Simulation summary

Neutral antisite palladium on the tantalum sublattice in tetragonal Nb6PdTa (#139) (32-atom supercell) was studied in BEEF-vdW, where its DOS near E_F (about ±0.4 eV) equals 0.972 states/eV per atom.